Simulation summary

DFT-LDA gives Te4Sb3AsI4 (space group No. 8) a lowest optical phonon at the zone centre (negative if imaginary) of 41.42 cm⁻¹.

r2SCAN meta-GGA gives Cu3AsS4 (space group No. 215) (+2% uniaxial strain parallel to [110]) a density of states within about 0.2 eV of the Fermi level of 0.289 states/eV per atom, an energy relative to the unstrained cell of 1.970 meV/atom and a uniaxial stress, positive in tension of 1.663 GPa.

r²SCAN+D3(BJ) gives Ge2STe3 (space group No. 8) ((001) biaxial strain, ε∥ = +1.6%, ε⊥ = 0) a mean distance to the nearest neighbour of 2.429 Å, a shortest distance from Ge to its first shell of neighbours of 2.262 Å and a longest distance from Ge to its first shell of neighbours of 2.262 Å.

rVV10 predicts that WMoSSe3 (space group Pmn21) has a hole mass (harmonic mean over directions) of 0.929 m_e, a shear modulus (Hill average) of 33.25 GPa, a Young's modulus (Hill average) of 82.22 GPa and a Poisson's ratio (Hill average) of 0.236.

MACE-MPA-0 (machine-learned potential) gives AlB2-type CrB2 (space group No. 191) (shear strain of +0.75% between the [1-100] and [11-20] directions) a lowest optical phonon at the zone centre (negative if imaginary) of 372.7 cm⁻¹.

r2SCAN meta-GGA predicts that NiGaF6 (space group No. 148) has a net magnetic moment of 0.38 μB/atom.

PET-OMat-S (machine-learned potential) gives V2PtC (space group R3m) an elastic constant C44 of 83.03 GPa, a Poisson's ratio (Hill average) of 0.298, a longitudinal speed of sound in a polycrystal of 5.806 km/s, a transverse speed of sound in a polycrystal of 3.115 km/s and an elastic Debye temperature of 453.2 K.

DFT (PBEsol) gives Sc3Cu2Zn (space group P4/mmm) a bulk modulus of 93 GPa.

r²SCAN+rVV10 predicts that CoNiAu2Sn8 (space group No. 139) has a formation energy of -0.05 eV/atom.

HSEsol predicts that FeSi2 (space group No. 123) (+2% strain along the [001] axis, no transverse cell relaxation) (remark: without LO-TO splitting) has a highest zone-center phonon frequency of 550 cm-1.

HISS gives ilmenite-type ZnSnO3 (space group R-3) (+1.2% uniaxial strain along [0001]) (remark: without LO-TO splitting) a highest zone-center phonon frequency of 677 cm-1.

r²SCAN+D3(BJ)-ATM gives Ba2CuO2F (space group R-3m) a formation energy of -2.59 eV/atom.

r²SCAN+rVV10 gives Hf3WSe5Te3 (space group No. 156) a formation energy of -0.99 eV/atom.

PET-MAD-S 1.6 (machine-learned potential) predicts that Li2SrCaBi2 (space group P-3m1) has an elastic constant C44 of 25.22 GPa, a Poisson's ratio (Hill average) of 0.171, a longitudinal speed of sound in a polycrystal of 3.334 km/s, a transverse speed of sound in a polycrystal of 2.101 km/s and an elastic Debye temperature of 227.5 K.

LAK predicts that NbWTiC3 (space group No. 38) has a volume of 11.2 Å³/atom.

HSE06 hybrid DFT predicts that GaAl3N2P2 (space group No. 156) (biaxial ε∥ = +3%, (0001) plane) has a computed smallest direct gap of 0.375 eV, an energy relative to the unstrained cell of 17.89 meV/atom and a mean in-plane stress, positive in tension of 5.981 GPa.